Computed values

1. LiTaCoAl (#216), (110) face, 4.2 Å thick film: DFT-PBEsol workfunction 3.4 eV
2. Mn5PtNi6 (Pmmm), neutral Ni vacancy (next to 6 Mn, 4 Ni and 2 Pt), 24-atom cell: BEEF-vdW average DOS within approximately ±0.4 eV of the Fermi level 0.859 states/eV per atom, spin polarization near E_F 8.71 %, total magnetization of the cell 43.02 μ_B, max. atomic spin moment m_s 3.579 μ_B
3. FrKCl2 (R-3m), (11-20) surface, 11.7 Å film: HSE12s+SOC valence band maximum below the vacuum level 6.5 eV
4. CoPdB2 (#14): DFT-PBEsol calculated band-gap energy 0.0 eV